Computed values

formula  space group  system  functional  remark  unpaired electrons (charge 0)  unpaired electrons (charge -1)
monoclinic GeSi2O6  #15  aluminum atom occupying a silicon lattice site (Al_{Si})  r2SCAN with HSE06 band edges  further charges may be stable  1  0.00